Simulation summary

bare W(110), reaction Ru(EtCp)2 → Ru(EtCp)* + EtCp* (Ru(EtCp)2 = bis(ethylcyclopentadienyl)ruthenium) at a full inhibitor layer of butanal (bound by butanal → C4H7O* + ½ H2; 4.0 per nm²), 1.48 nm² cell, gas at 10 Pa; transition-state theory on rev-vdW-DF2//r2SCAN+rVV10 (remark: not checked against measurements; from a constrained structure, not a true saddle; the inhibitors move aside, over an unknown barrier; with estimated vibrations); decadic logarithm of the rate coefficient in s⁻¹ for reaction out of the adsorbed state at 250 °C -40.6
methylated amorphous SiO2 (a model of SiOCH), with 2.8 Si-CH3 and 1.4 OH per nm², reaction Hacac → acac* + H* (by O-H scission, opening one of the surface's Si-O bonds; Hacac = acetylacetone (enol)), 1.45 nm² cell, gas at 10 Pa; transition-state theory on ωB97M-V//r2SCAN+rVV10 (remark: r2SCAN+rVV10 missed its lab check on sticking probabilities; a lower path may exist; one patch of a glass that a learned potential made; the slab may have a lower form; with estimated vibrations); decadic logarithm of the rate coefficient in s⁻¹ for reaction out of the adsorbed state at 250 °C -4.1
amorphous HfO2 with 6.7 OH per nm², reaction [CH3S]* + Hf(NMe2)4 → NMe2* + [CH3S]Hf(NMe2)3 (Hf(NMe2)4 = tetrakis(dimethylamido)hafnium) at a full inhibitor layer of methanethiol (bound by MeSH + OH* → CH3S* + H2O; 3.3 per nm²), 1.19 nm² cell, gas at 10 Pa; transition-state theory on rev-vdW-DF2//r2SCAN+rVV10 (remark: not checked against measurements; from a constrained structure, not a true saddle; one patch of a glass that a learned potential made; the products lie above the transition state; with estimated vibrations); decadic logarithm of the rate coefficient in s⁻¹ for reaction out of the adsorbed state at 250 °C 6.4
amorphous Al2O3 surface with an OH density of 7.2 nm⁻², reaction O-H* + MoF6 → O-MoF5* + HF at a full inhibitor layer of ethanol (bound by EtOH + OH* → C2H5O* + H2O; 5.4 per nm²), less one molecule per cell,, surface cell area 1.11 nm², p = 10 Pa; transition-state theory on optB88-vdW//r2SCAN+rVV10 (remark: not checked against measurements; one patch of a glass that a learned potential made; the slab has a lower form; with estimated vibrations); decadic logarithm of the rate coefficient in s⁻¹ for reaction out of the adsorbed state at 400 °C 2.9
clean (0001) surface of ruthenium, reaction [C4H9S]* + Ru(EtCp)(dmpd) → dmpd* + [C4H9S]Ru(EtCp) (Ru(EtCp)(dmpd) = (2,4-dimethylpentadienyl)(ethylcyclopentadienyl)ruthenium) at a full inhibitor layer of butanethiol (bound by BuSH → C4H9S* + ½ H2; 5.7 per nm²), less one molecule per cell,, surface cell area 1.57 nm², p = 10 Pa; transition-state theory on rev-vdW-DF2//r2SCAN+rVV10 (remark: not checked against measurements; a higher saddle may lie on the way; from a constrained structure, not a true saddle; with estimated vibrations); decadic logarithm of the rate coefficient in s⁻¹ for reaction out of the adsorbed state at 250 °C -18.3
amorphous Si3N4 surface with 4.3 NH2 nm⁻² and 4.3 NH nm⁻², reaction Mo(NtBu)2(NMe2)2 → MoC12H30N4* (in which the surface's N-Si bond parts; Mo(NtBu)2(NMe2)2 = bis(tert-butylimido)bis(dimethylamido)molybdenum), surface cell area 2.33 nm², p = 10 Pa; transition-state theory on rev-vdW-DF2//r2SCAN+rVV10 (remark: this method missed its lab check on sticking probabilities; its edge-sharing tetrahedra may be unusually reactive; one patch of a glass that a learned potential made; the slab has a lower form; with estimated vibrations); decadic logarithm of the rate coefficient in s⁻¹ for reaction out of the adsorbed state at 250 °C -3.0
a-WO3 with 4.1 OH/nm² (W native oxide model), reaction Hf(OtBu)4 → Hf(OtBu)3* + OtBu* (Hf(OtBu)4 = tetrakis(tert-butoxo)hafnium), surface cell area 1.46 nm², p = 10 Pa; transition-state theory on optB88-vdW//r2SCAN+rVV10 (remark: r2SCAN+rVV10 missed its lab check on sticking probabilities; a higher saddle may lie on the way; one patch of a glass that a learned potential made; with estimated vibrations); decadic logarithm of the rate coefficient in s⁻¹ for reaction out of the adsorbed state at 250 °C 10.1
clean (111) surface of copper, reaction CoCp2 → CoC5H5* + C5H5* (CoCp2 = bis(cyclopentadienyl)cobalt), surface cell area 0.88 nm², p = 10 Pa; transition-state theory on rev-vdW-DF2//r2SCAN+rVV10 (remark: this method missed its lab check on sticking probabilities; a higher saddle may lie on the way; with estimated vibrations); decadic logarithm of the rate coefficient in s⁻¹ for reaction out of the adsorbed state at 250 °C -3.6
clean TiN(100), reaction Ru(dmbd)(CO)3 → Ru(CO)3* + dmbd* (Ru(dmbd)(CO)3 = tricarbonyl(2,3-dimethylbutadiene)ruthenium) at a full inhibitor layer of aniline (bound by aniline → C6H6N* + ½ H2; 4.5 per nm²), surface cell area 1.78 nm², p = 10 Pa; transition-state theory on optB88-vdW//r2SCAN+rVV10 (remark: not checked against measurements; from a constrained structure, not a true saddle; its electronic state is in doubt; the inhibitors move aside, over an unknown barrier; with estimated vibrations); decadic logarithm of the rate coefficient in s⁻¹ for reaction out of the adsorbed state at 250 °C -46.1
clean (110) surface of molybdenum, reaction Mo-[C5H13O2Si]* + MoO2Cl2 → Mo-MoOCl2(O[C5H13O2Si])* at a full inhibitor layer of trimethoxy(propyl)silane (bound by Si(nPr)(OMe)3 → SiC5H13O2* + CH2O* + ½ H2; 2.0 per nm²), surface cell area 1.54 nm², p = 10 Pa; transition-state theory on optB88-vdW//r2SCAN+rVV10 (remark: not checked against measurements; from a constrained structure, not a true saddle; the adsorbed precursor is ionized, so this holds only at about one per cell; the top may be a constrained point on the way into the layer; with estimated vibrations); decadic logarithm of the rate coefficient in s⁻¹ for reaction out of the adsorbed state at 400 °C 8.5